formula	system	theory	closest I(ads)–Co(surf) contact [Å]	I–H bond length in the adsorbate [Å]
adsorbed HI on CoAl(110) (mixed Al/Co termination, I precoverage 3.3 nm⁻²)	simulation cell of 0.91 nm² in the surface plane	rev-vdW-DF2	2.54	1.69